Computed values

formula, space group, method, ε_∞, lowest zone-center optical phonon frequency [cm^-1], ω_max(Γ) with LO–TO splitting [cm^-1], average polar-mode frequency ⟨ω⟩ [cm^-1], "minimum principal static dielectric constant ε_s,min"
Zn2Sr2As3, "C2/m, no. 12", DFT-r2SCAN, 11.14, 63, 241, 138, 17.76